DFT results

Formula & Symmetry & Theory & Result \\
\hline
Tm2Te4O11 & C2/c & r²SCAN & 5d orbital population per Tm atom (occupied states) 1.1; normalized first moment of the occupied Tm 5d projected density of states about the VBM -3.44 eV; 5s orbital population per Te atom (occupied states) 1.3; normalized first moment of the occupied Te 5s projected density of states about the VBM -8.12 eV; 5p orbital population per Te atom (occupied states) 1.9; normalized first moment of the occupied Te 5p projected density of states about the VBM -4.35 eV \\
hexagonal La$_3$CoIn & P6$_3$/mmc & r²SCAN & 5s orbital population per In atom (occupied states) 1.2; occupied In 5s band centre relative to E$_F$ -5.29 eV; 5p orbital population per In atom (occupied states) 2.2; occupied In 5p band centre relative to E$_F$ -1.22 eV \\
Ti2PtCuGa2 & P-6m2 & r²SCAN & 4s orbital population per Ga atom (occupied states) 1.2; occupied Ga 4s band centre relative to E$_F$ -7.20 eV; 4p orbital population per Ga atom (occupied states) 2.7; occupied Ga 4p band centre relative to E$_F$ -3.30 eV \\
tetragonal Ba$_2$AgPuO$_6$ & I4/m & r2SCAN+U & 4d orbital population per Ag atom (occupied states) 9.7; normalized first moment of the occupied Ag 4d projected density of states about the VBM -2.14 eV; 5p orbital population per Ba atom (occupied states) 5.9; normalized first moment of the occupied Ba 5p projected density of states about the VBM -11.66 eV; 6d orbital population per Pu atom (occupied states) 1.7; normalized first moment of the occupied Pu 6d projected density of states about the VBM -4.05 eV \\